Calculated properties

| Compound | Space group | Functional | Remark | HfSnS$_4$–HfSnTe$_4$ mixing energy (C2/m endmembers as reference) [meV atom⁻¹] |
|---|---|---|---|---|
| triclinic Hf$_2$Sn$_2$Te$_5$S$_3$ | P1 | HSE06+D3(BJ) | doubtful: it includes the strain energy of another functional's geometry | 14.03 |